DFT results

* CaMg5InGa [C2/c]: PBEsol bulk elastic modulus 39 GPa
* Ta7W5 [Cmmm], Fe substituting for W (next to 7 Ta and 7 W), 1 in 10: r²SCAN+SOC near-Fermi-level density of states (DOS, window half-width ≈ 0.4 eV) 0.745 states/eV per atom
* KTaO3 (potassium tantalate) [No. 15], (010) face, 10.6 Å thick film: HISS IP 7.6 eV
* AuGa [No. 194], (11-20) face, 3.8 Å thick film: r2SCAN near-Fermi-level density of states (DOS, window half-width ≈ 0.2 eV) 0.369 states/eV per atom
* Bi3BrO4 [No. 123], neutral Br vacancy (VBr), relative to the pure elements, supercell of 32 atoms: r2SCAN energy of formation 3.1 eV
* MgY2GeO6 [R-3], (11-20) surface, 8.1 Å film: r2SCAN IP 6.6 eV
* Mo3Zn [No. 223], Cd atom occupying a Zn lattice site (CdZn), substitution level 1/8: r²SCAN+SOC energy of substitution 1.3 eV
* NiPd7 [No. 225], neutral Pd vacancy (VPd) (next to 12 Pd), 32-atom simulation cell: r2SCAN average outward movement of the atoms coordinating the defect site -0.050 Å, largest displacement of a host atom 0.050 Å
* C4Cr2MoW [No. 25], Co atom occupying a Cr lattice site (CoCr) (site 2 of 2), substitution level 1/8: HSE06 (remark: doubtful: it includes the strain energy of another functional's geometry) energy of substitution 1.6 eV
* Fr2I5Na3 [No. 12], (010) face, 9.9 Å thick film: HSE06 IP 5.7 eV
* Al3As4B3Sb2 [No. 156], Zn atom occupying an Al lattice site (ZnAl) (site 3 of 3), dopant: Zn, 16.7%: LDA calculated ε(lowest unoccupied) − ε(highest occupied) 0.000 eV
* IrPTe [P213], (001) surface, 9.0 Å film: HSE06 avg. NN distance r_NN 2.378 Å, film thickness measured between the outermost atomic centers 7.620 Å, minimum nearest-neighbour distance 2.275 Å
* Ba8Sr2Ca [P-1]: r2SCAN lattice parameter along the a axis 7.025 Å, lattice parameter b 8.200 Å, lattice parameter c 12.16 Å
* hexagonal-diamond germanium [No. 194], substitutional Co (CoGe), substitution level 1/48: r²SCAN+rVV10 (remark: doubtful) energy of substitution 1.7 eV
* CoPdMnNi [C2/m]: r2SCAN near-Fermi-level density of states (DOS, window half-width ≈ 0.4 eV) 0.738 states/eV per atom, spin polarization ratio near the Fermi energy -40.13 %, largest atomic spin magnetic moment 3.495 μB
* Nb2Sn [I4/mmm]: MACE-MPA-0 (machine-learned potential) lowest zone-centre optic mode frequency (negative when imaginary) 145.1 cm-1
* Pd7Sn [Fm-3m], In substituting for Sn, 1 in 4: r2SCAN near-Fermi-level density of states (DOS, window half-width ≈ 0.4 eV) 1.097 states/eV per atom
* Cs2PdTe2 [No. 71], (010) face, 16.4 Å thick film: HSEsol+SOC calculated E_g 0.9 eV
* BC3K2N3 [No. 43], Ge atom occupying a N lattice site (GeN) (5-fold site), substitution level 1/12: r2SCAN total spin magnetic moment of the cell 1 μB, largest atomic spin magnetic moment 0.095 μB
* eta-Fe5Si3, Ru atom occupying a Fe lattice site (RuFe) (8-fold site), substitution level 1/20: PBEsol energy of substitution 0.7 eV
* MnS4Ti [No. 10]: rVV10 lowest zone-centre optic mode frequency (negative when imaginary) -88.54 cm-1
* PdRh2 [No. 164], Ag atom occupying a Pd lattice site (AgPd), substitution level 1/9: r2SCAN near-Fermi-level density of states (DOS, window half-width ≈ 0.4 eV) 1.508 states/eV per atom
* Al2Ga3InRb4 [No. 8]: PBEsol (remark: doubtful: the gap is so narrow that the bands may be crossed or inverted) calculated E_g 0.1 eV
* GaPt4Zn3 [No. 12], Tl atom occupying a Ga lattice site (TlGa), substitution level 1/4: GAM near-Fermi-level density of states (DOS, window half-width ≈ 0.4 eV) 0.231 states/eV per atom
* MnPt9Sc2 [No. 123], neutral O interstitial (O_i), 24-atom simulation cell: HSE06 total spin magnetic moment of the cell 11.24 μB, largest atomic spin magnetic moment 4.303 μB
* Rh3Ga2Al2 [R-3m], (0001) surface, 6.7 Å film: WC (remark: doubtful: it includes the strain energy of another functional's geometry) specific surface energy 1.3 J m-2
* Au2BaF12 [No. 115]: r²SCAN+D3(BJ) volume per atom 17 Å^3/atom
* ordered Ga0.375Al0.625N [No. 6], Mg atom occupying an Al lattice site (MgAl) (site 3 of 4), substitution level 1/10: MS2 total spin magnetic moment of the cell 0.945 μB, largest atomic spin magnetic moment 0.272 μB
* As3Cd2Ge2P [No. 5], Sb atom occupying an As lattice site (SbAs) (site 1 of 2), substitution level 1/12: r2SCAN lattice parameter along the a axis 12.63 Å, lattice parameter b 5.975 Å, lattice parameter c 5.948 Å, ⟨d⟩ from the doped site to its 4 NNs 2.691 Å, atomic volume change ΔΩ/Ω_0 1.447 %
* PtSiY2 [No. 38], (010) face, 7.9 Å thick film: r²SCAN+SOC calculated E_g 0.0 eV
* Ir2Mg2Si [No. 127], (100) face, 6.1 Å thick film: r2SCAN specific surface energy 1.9 J m-2
* BiLi9Sb2 [No. 71], (001) face, 6.9 Å thick film: LDA IP 4.2 eV